We ran r2SCAN + a Boltzmann size-effect model on Co2ZrSi2 [#139] ((111) single crystal, transport along [1-10], fully diffuse surface scattering (p = 0)) (remark: not checked against measurements; its bulk resistivity comes from a calculation that missed its lab check) and found that its 295 K resistivity of a 5 nm-thick film is 30.1 μΩ-cm, its 295 K resistivity of a 10 nm-thick film is 23.9 μΩ-cm and its 295 K resistivity of a 20 nm-thick film is 20.5 μΩ-cm.
We ran RPBE + a Boltzmann size-effect model on delta′-LiAl3 [#221] (no grain boundaries, completely diffuse surface scattering, orientation average) (remark: not checked against measurements; its bulk resistivity comes from a calculation that missed its lab check) and found that its 295 K resistivity of a 5 nm-thick film is 12.4 μΩ-cm, its 295 K resistivity of a 10 nm-thick film is 8.93 μΩ-cm, its 295 K resistivity of a 20 nm-thick film is 6.99 μΩ-cm and its 295 K resistivity of a 50 nm-thick film is 5.77 μΩ-cm.